DFT results

Task: estimate the r²SCAN result for a (20-1)-oriented surface of monoclinic silver vanadium phosphorus oxide (C2/m) (Ag2O-terminated, with 3 O beneath, from the bulk band edges).
Answer: IP 6.71 eV

Task: estimate the r²SCAN result for a (121)-oriented surface of triclinic O9Ti5 (P-1) (terminated by a half layer of O, with a half layer of O and O beneath).
Answer: work function φ 4.40 eV